DFT results

Calculations on O-site vacancy in amorphous quaternary In–Ga–Zn–O, In:Ga:Zn = 2:1:2 (161-atom sample no. 4) with HSE06 (remark: a learned potential made the glass; not checked against measurements; corrected for the glass's own relaxation) yield a percolation threshold energy for long-range hopping above the most stable site, charge state +2 of 1.44 eV.